transition-state theory on optB88-vdW//r2SCAN+rVV10 (no better than guessing on published processes) predicts that the initial uptake of MoCl5 after the inhibitor aniline (100 Pa; a full layer wherever it stays) on pristine Mo(110) against a β-Si$_{3}$N$_{4}$(0001) surface carrying 6.0 OH and 6.0 NH groups per nm² (10 Pa precursor partial pressure) (remark: r2SCAN+rVV10 missed its lab check on sticking probabilities; first steps on ideal surfaces, not a film's selectivity; the limits are for a further step that takes 1 s or no time; the slab has a lower form; this approach missed its lab check on selectivity; uptake on hydroxylated Si3N4 may be too high) has a lower bound of log10 of the Mo(110)-to-hydroxylated-Si$_{3}$N$_{4}$ uptake-rate ratio at 250 °C of 0.0, a lower bound of log10 of the Mo(110)-to-hydroxylated-Si$_{3}$N$_{4}$ uptake-rate ratio at 400 °C of 2.8, a log₁₀ of uptake rate on Mo(110) over hydroxylated Si$_{3}$N$_{4}$ (upper limit, 250 °C) of 4.1 and a log₁₀ of uptake rate on Mo(110) over hydroxylated Si$_{3}$N$_{4}$ (upper limit, 400 °C) of 4.2.
DFT (LDA) gives wurtzite-type AlN with zinc substituted on 16.7% and silicon on 16.7% of the cation sites ((0001) film, biaxial strain ε = -3%, one Al$_{32}$Zn$_{8}$Si$_{8}$N$_{48}$ quasirandom cell, no domain walls) (remark: not checked against measurements) a second-order elastic constant C11 of 432 GPa, a second-order elastic constant C12 of 185 GPa, a second-order elastic constant C13 of 122 GPa, a second-order elastic constant C33 of 465 GPa and a second-order elastic constant C44 of 94 GPa.
PBEsol ΔSCF on r2SCAN+rVV10 geometries gives a Cl atom (in ClMoO2; bonded to Mo) of the adsorbed product of the step Si-H* + MoO2Cl2 → Si-MoO2Cl* + HCl on hydrogen-passivated Si(100)-2×1 surface with a single H on every dimer atom (coverage 0.85 × 10¹⁴ cm⁻²) (remark: not checked against measurements; the product may have lower forms; less sure, as electrons probably drifted into a level that the hole pulls down) a Cl 2p3/2 core-level shift with respect to Mo-bound Cl in gaseous MoO$_{2}$Cl$_{2}$ of -2.60 eV.
rev-vdW-DF2 gives gaseous YB6C6H36N3, the monomer of Y2(C2H12B2N)6 (C2H12B2N has SMILES [BH3-][N+]([BH3-])(C)C) (from the crystal with space group Pna21, 4 formula units per primitive cell) a dipole moment magnitude of 7.78 D.
HSE06 on r2SCAN+rVV10 geometries predicts that Lu-doped rocksalt Al$_{0.67}$Sc$_{0.33}$N with 4.17% of the cation sites substituted (fully relaxed Al$_{30}$Sc$_{16}$Lu$_{2}$N$_{48}$ supercell, one special quasi-random structure) (remark: this method missed its lab check) has a theoretical bandgap energy (counting any defect levels) of 2.26 eV.
rev-vdW-DF2//r2SCAN+rVV10 predicts that the reaction MoO2Cl2 → MoO2Cl2* (between the inhibitors) at a full inhibitor layer of butyltrihydroxysilane (bound by Si(nBu)(OH)3 → SiC4H11O3* + ½ H2; 5.6 per nm²), less one molecule per cell, on pristine TiN(100) (simulation cell cross-section 1.78 nm²) (remark: not checked against measurements) has an energy change of reaction from isolated reactants to adsorbed products of -1.03 eV.
DFT-r2SCAN predicts that an O atom (bonded to 1 In and 3 Ga; 3.66 Å from the defect) at an O vacancy (charge 0; the missing O was bonded to 1 In, 1 Ga and 2 Zn; nearest metals Zn at 2.1 Å, Ga at 2.2 Å, In at 2.3 Å, Zn at 2.4 Å and Zn at 3.0 Å) in amorphous InGaZnO4 of low density (4.75 g/cm³) (remark: such values missed their lab check; a learned potential made the glass) has a ¹⁷O C_Q of 4.93 MHz and an EFG asymmetry parameter η of 0.02.
DFT-PBEsol predicts that a (-212) twinning interface in monoclinic HfO$_{2}$ (remark: from thin grains and few k-points, so it can be tenths of an eV off; the two grains' band edges are offset, which narrows the gap; may depend on the cell's size) has a theoretical gap energy E$_{g}$ of 3.82 eV.
ωB97M-V//ωB97X-D3(BJ) gives the dissociation of PtO(OH)$_{2}$⁻ into Pt(OH)$_{2}$⁻ and O in the gas phase (remark: not checked against measurements) a dissociation energy D_0 of 3.16 eV.
a collision-limit estimate on r2SCAN-D4//PBE0-D3(BJ) gives the gas-phase reaction YCl3(NHMe2) → YCl3 + HNMe2 (remark: not checked against measurements) a log10(k∞,max/s⁻¹) at 200 °C of 0.6, a log10(k∞,max/s⁻¹) at 300 °C of 3.6 and a log10(k∞,max/s⁻¹) at 400 °C of 5.8.
r2SCAN+rVV10 gives wurtzite-type GaN with zinc substituted on 8.33% and zirconium on 8.33% of the cation sites (fully relaxed Ga$_{40}$Zn$_{4}$Zr$_{4}$N$_{48}$ supercell, one special quasi-random structure) a Q$_{Bader}$(Ga), mean of 1.66 e, a Q$_{Bader}$(Zn), mean of 1.11 e, a Q$_{Bader}$(Zr), mean of 2.30 e and a Q$_{Bader}$(N), mean of -1.67 e.
HSE06-D3(BJ)//r2SCAN+rVV10 gives the reaction Si2H6(g) → Si2H5* + H* (dissociative adsorption) at the two atoms of one dimer (bare Si and bare Si) on clean Si(001)-(2×1) with a single subsurface Ge dopant atom just under the site (periodic surface cell, 2.36 nm²) (remark: r2SCAN+rVV10 missed its lab check on barriers) an activation energy with respect to the adsorbed reactant of 0.22 eV, a ΔE‡ measured from the infinitely separated reactants of -0.62 eV, a reverse barrier height E$_{b}$,rev of 2.09 eV and an overall reaction barrier, maximum energy rise from any state to a subsequent state of 0.22 eV.